Simulation summary

Formula & Space group & Case & Theory & Substitution energy [eV] \\
\hline
indium gallium bromide (In$_{3}$GaBr$_{3}$) & Pm$\bar{3}$m, no. 221 & tin-for-gallium substitution, 1 in every 4 substituted & r2SCAN & -0.66 \\